Calculated properties

When a neutral O-site vacancy (2-fold site) in CsFeS2O8 in No. 147 (supercell size: 36 atoms) is calculated with DFT-LDA (remark: not the ground state), the net spin magnetic moment per cell is 15 Bohr magnetons and the largest single-site spin moment (m_max) is 4.136 Bohr magnetons.
We ran AM05 on LaNi9In2 in No. 127 and found that its DOS within ~0.4 eV of EF is 1.368 states/eV per atom and its largest single-site spin moment (m_max) is 0.001 Bohr magnetons.
We ran DFT (PBEsol) on Ca3LaAl8 in No. 160 and found that its DOS within ~0.4 eV of EF is 0.530 states/eV per atom, its GH is 42.98 GPa, its Hill Young's modulus EH is 104.8 GPa, its elastic constant C11 is 117.9 GPa, its elastic constant C12 is 33.34 GPa and its elastic constant C13 is 34.01 GPa.
When a neutral native Tl interstitial in TlMnAlF6 in No. 149 (supercell size: 27 atoms) is calculated with HSE06 hybrid DFT, the calculated max. energy gap near EF is 4.381 eV, the calculated E_LUMO − E_HOMO is 0.000 eV, the net spin magnetic moment per cell is 16 Bohr magnetons and the largest single-site spin moment (m_max) is 4.644 Bohr magnetons.
We ran r2SCAN meta-GGA on the (10-10) surface of Mg5Bi in R32 (6.4 Å film) (remark: doubtful) and found that its DOS within ~0.2 eV of EF is 0.356 states/eV per atom.
We ran r2SCAN+SOC on the (100) surface of Ca3Y in P4/nmm (9.4 Å film) and found that its DOS within ~0.2 eV of EF is 1.404 states/eV per atom.
We ran r2SCAN meta-GGA on Ir substituting for Co (next to 5 Co, 2 Nb and 6 Ti) in Ti5NbCo6 in C2/m (1 in 12) and found that its substitution energy E_sub is -1.27 eV.
When a neutral S-site vacancy in USiS in No. 129 (24-site supercell, all Δμ = 0 relative to the elemental phases) is calculated with PET-OMat-S (machine-learned potential), the E_f is 4.27 eV.